Computed values

crystal & case & functional & remark & result \\
\hline
single interstitial Cd atom in a-Si$_{3}$N$_{4}$ & mean over cells' lowest sites & PBEsol on r²SCAN geometries & not checked against measurements; a learned potential made the glass; the guest binds to a flaw of the glass in some cells & transition level above valence band (+2/0) 1.15 eV \\
clean Al(111) single-crystal surface & ordered monolayer of the alkyne C12H5F17 (R-C≡CH → RCC* + ½ H2, R = 1H,1H,2H,2H-perfluorodecyl), 3.63 molecules per nm², 1 per cell & BEEF-vdW on rev-vdW-DF2 geometries & this kind of calculation missed its lab check; such changes were mostly too negative; a thicker slab binds a little more weakly & change in work function on coating 0.59 eV \\